- bare (100) face of TiN, (2,4-dimethylpentadienyl)(ethylcyclopentadienyl)ruthenium adsorbed on a full inhibitor layer of acetic acid (bound by AcOH → C2H3O2* + ½ H2; 5.6 per nm²), less one molecule per cell,, slab cell with a surface area of 1.78 nm²: r²SCAN+rVV10 shortest C–Ti distance between the molecule and the surface (C in the molecule, Ti in the surface) 3.21 Å, vertical distance of the precursor's Ru above the undisturbed layer's highest heavy atom 1.0 Å, net Bader charge of the adsorbed molecule 0.01 e